Simulation summary

Q: What does r2SCAN give for Y3Pd12Sn (P4/mmm)?
A: The interband ε2 at 0.5 eV is 39, the interband ε2 at 0.75 eV is 32, the interband ε2 at 1 eV is 19, the interband ε2 at 1.25 eV is 15, the interband ε2 at 1.5 eV is 21 and the interband ε2 at 2 eV is 20.

Task: estimate the r2SCAN result for intermetallic InGaSn4 (Immm).
Answer: interband ε2 at 3 eV 8.3 and interband ε2 at 5 eV 1.9

Task: estimate the r2SCAN result for BaCaZn4 (Immm).
Answer: interband ε2 at 3 eV 4.7 and interband ε2 at 5 eV 4.5

Q: What does r2SCAN give for hafnium titanium silicide (Hf5Ti5Si6) (Amm2)?
A: The interband ε2 at 0.5 eV is 42, the interband ε2 at 0.75 eV is 35, the interband ε2 at 1 eV is 26, the interband ε2 at 1.25 eV is 24, the interband ε2 at 1.5 eV is 22 and the interband ε2 at 2 eV is 28.

Task: estimate the r2SCAN+rVV10 result for cesium yttrium thorium sulfide (Cs3Y2ThS6) (C2/m).
Answer: interband ε2 at 3 eV 0.14 and interband ε2 at 5 eV 3.9

Task: estimate the r2SCAN result for GeLa2Ni2P (P-6m2).
Answer: interband ε2 at 0.5 eV 43, interband ε2 at 0.75 eV 39, interband ε2 at 1 eV 35, interband ε2 at 1.25 eV 17, interband ε2 at 1.5 eV 15 and interband ε2 at 2 eV 15

Task: estimate the r2SCAN result for copper platinum silicide (Cu2PtSi) (Imm2).
Answer: interband ε2 at 3 eV 11 and interband ε2 at 5 eV 7.3

Q: What does r2SCAN give for Ca2Cu5Zn5 (Pmmm)?
A: The interband ε2 at 3 eV is 5.1 and the interband ε2 at 5 eV is 4.9.